DFT results

rhombohedral BaAg2Ga in R-3m by LDA → electronic density of states near the Fermi level (within about 0.2 eV) 0.538 states/eV per atom
tetragonal PdPb2 in I4/mcm, +1% biaxial strain in the (001) plane, other dimensions held by PBEsol → electronic density of states near the Fermi level (within about 0.2 eV) 0.491 states/eV per atom, strain energy per atom 2.364 meV/atom, avg. in-plane stress (+ = tension) 1.727 GPa